Computed values

native oxide of molybdenum, modeled as amorphous MoO3 with 4.1 OH per nm², reaction C6H11O* + H2O → C6H12O + OH* at a full inhibitor layer of 3-hexyne (bound by hexyne + H* → C6H11*; 2.7 per nm²), 1.46 nm² cell | r2SCAN+rVV10 (remark: one patch of a glass that a learned potential made; the reference surface relaxed to a lower form) | r(O–Mo) for the bond formed, product structure: 1.85 Å